1. Nb2Mo8CuPtAl4 (Cm): DFT-HSE06 (remark: doubtful: it includes the strain energy of another functional's geometry) mixing energy relative to NbMo4CuAl2 and NbMo4PtAl2 in the Pm structure -10.58 meV/atom